Computed values

[LAK on r²SCAN geometries] GaN (P63mc) with Bi on 1.39% of the N sites (6.1×10²⁰ cm⁻³), periodic array of neutral dopants, at the undoped r2SCAN lattice, no spin-orbit coupling (remark: not checked against measurements): calculated average energy of the Bi p in-gap band measured from the valence-band maximum = 1.02 eV, calculated bottom of the Bi p in-gap level, above E_VBM = 0.92 eV, calculated maximum energy of the Bi p level in the gap above the VBM = 1.12 eV, filling fraction of the gap level with Bi p character = 100 %, Bi p gap level, fraction on Bi = 34 %
[PBEsol on rescaled r²SCAN geometries] Cu3Al (Pmmn, No. 59), isolated [010] nanowire with a diameter of 0.49 nm, made, transport along the wire at 300 K, repeat unit Al2Cu6 (8 atoms), axes chosen so that a is shorter than b (remark: not checked against measurements; very sensitive to the Fermi level; run without spin, though it may be magnetic): conductance in the ballistic limit = 2.67 G₀, ballistic conductance normalised to cross-sectional area = 1.11 ×10¹⁵ S/m², ratio of ballistic conductance per cross-sectional area to that of the bulk = 1.16, conductivity relative to bulk at the same constant relaxation time = 1.13
[r2SCAN] bare Cu2O(111) slab, recoil ejection of O from the surface, 1.24 nm² slab at 0 K, O launched along the outward normal from 1.14 Å below the top atom, 4 bonds to substrate Cu: mean oxygen-copper bond length to the surface before the kick = 1.85 Å, net Bader charge of the kicked oxygen atom prior to recoil = -1.09 e, pre-recoil average Bader net charge of the copper atoms bonded to it = 0.58 e
[r²SCAN with HSE06 band edges] Ga3AlP4 (P-43m, No. 215), Si_i, ordered alloy (remark: a lower state may be missing): zero-phonon line energy E_ZPL for capture of a hole by the defect with charge +1 = 1.42 eV, Franck-Condon shift dFC for capture of a hole by a center of charge +1 = 0.19 eV, average phonon energy ⟨ħω⟩ for hole trapping at a defect of charge +1 = 30 meV, S (Huang–Rhys, lower bound) for h⁺ capture at q = +1 = 6.5, crossing-point barrier for nonradiative multiphonon hole capture by the center in charge state +1 = 1.91 eV, photoluminescence linewidth at 300 K for recombination of a valence-band hole with the defect in charge state +1 = 0.25 eV
[r²SCAN+rVV10//rev-vdW-DF2] reaction SiH3CH3* → CH3* + SiH3* on Si-terminated IrSi(011) (axes b < a < c) precovered with 7.6 Si per nm², 1.57 nm² surface supercell (remark: not checked against measurements): reaction energy with each species adsorbed separately = -1.18 eV
[PW6B95-D3(BJ)//ωB97X-D3(BJ)] addition reaction Mo((CH3)3CN)2(N(CH3)2)2 + N2H4 → Mo((CH3)3CNH)((CH3)3CN)(N(CH3)2)2(NH2NH) in the gas phase (remark: not checked against measurements): Δ‡H at 298 K (singlet PES, referenced to separated reactants) = 98.5 kJ/mol
[ωB97M-V//ωB97X-D3(BJ)] gas-phase dissociation CrCp(CO)2(NO)⁺ → CrCp(CO)(NO) + CO⁺ (remark: not checked against measurements; the double hybrid and the other functionals disagree; spin-contaminated): 0 K dissociation energy = 8.30 eV
[DD-r²SCAN + one-dimensional multiphonon theory with HSE06 coupling] corundum (alumina), Re_Al, N↑ − N↓ equivalent to 0 μB at q = +4 and 1 μB at q = +3 (remark: an unsure charge correction; the carrier changes its orbital on the way; the repulsion is overstated; such values missed their lab check badly, and real capture can be far faster): direct non-radiative multiphonon capture cross-section for holes at 300 K, defect initially in charge state +3 = 5.5e-24 cm²
[r2SCAN] amorphous In-Ga-Zn oxide (In:Ga:Zn = 1:3:6), O atom (bonded to 1 Ga and 2 Zn; 2.94 Å from the defect) at interstitial H (charge +1; as a hydroxyl; nearest metals Zn at 2.4 Å, Zn at 2.4 Å, Zn at 2.5 Å, Ga at 2.6 Å and Zn at 2.6 Å) (remark: such values missed their lab check; a learned potential made the glass; the sign means little, as η is near 1): C_Q (e²qQ/h) of ¹⁷O = 4.73 MHz, electric field gradient asymmetry parameter = 0.94
[HISS] Au on Si's site near the interface of pseudomorphic Si0.75Ge0.25 on Si(001), 2.0 Å into the Si from interface 1, Si coordination 4 (remark: one site in one model; one charge is only metastable): energy of the +2/+1 transition level relative to the valence-band edge of Si0.75Ge0.25 = -0.33 eV
[optB88-vdW//rev-vdW-DF2] AlHCl(a) → AlCl(a) + H(a) on RuAl(110)-Al/Ru (remark: this method puts whole depositions too far uphill): reaction energy with each species adsorbed separately = 0.08 eV
[HISS] O-site F in amorphous Ga-Zn mixed oxide ([Ga]:[Zn] = 1:1), O site, first coordination shell in the undefected structure: 2 Ga (1.84, 1.89 Å) + 1 Zn (1.91 Å) (remark: a learned potential made the glass; not checked against measurements; one site in one model; one of its charges may have a lower form; includes a lasting rearrangement of the glass): (1+/1−) defect level below the bottom of the conduction band = 0.16 eV
[HSE06 on r²SCAN+rVV10 geometries] free-standing fluorite (Fm-3m) CeO2(100) slab with 6 cation layers, 1 O replaced by 2 Cl apiece on each surface per 29 Å² cell (remark: this method missed its lab check; the k-mesh can miss a band edge): depth of the bulk valence band maximum below the average of the two surface vacuum levels = 9.86 eV
[r2SCAN] Ge_Zn-doped Zn2SnO4 (P4122) at 12.5% site fraction, 3.1×10²¹ Ge/cm³, ordered neutral dopants, site CN = 4 (O neighbors), undoped-host lattice (r2SCAN), site sym. 2, w/o SOC (remark: not checked against measurements): calculated host Eg without dopants = 2.006 eV
[HSE06 ΔSCF on r²SCAN+rVV10 geometries] clean (001) face of HfO2 in the monoclinic phase, surface Hf atom (bonded to 4 O, and to 2 F of the adsorbate; 0.9 Å below the adsorbate-free surface's top heavy atom) beside reacted NF3 (split into N (on O) and 3 × F (on Hf)), surface coverage 0.95 nm⁻² (remark: its lab check passed, but had no case like this; the surface is metastable, as it has a lower form; its calibration, in a metal, may not carry over; other products may be lower; less sure for a transition metal in a compound): Hf 4f7/2 binding energy (referenced to the vacuum level of the adsorbate-free surface, calibrated to one measured line) = 22.42 eV
[PBEsol] AlN (wurtzite), Be content 16.7% and Ti content 16.7% of cation sites, unstressed, one Al32Be8Ti8N48 SQS, uniform polarity inversion across the flat-layer hexagonal state (remark: the same calculation in r2SCAN+rVV10 missed its lab check; real films switch at far lower fields): forward intrinsic coercive field (maximum-slope estimate from the switching path) = 13.2 MV/cm, intrinsic coercive field for backward switching, from the steepest slope of the energy path = 13.2 MV/cm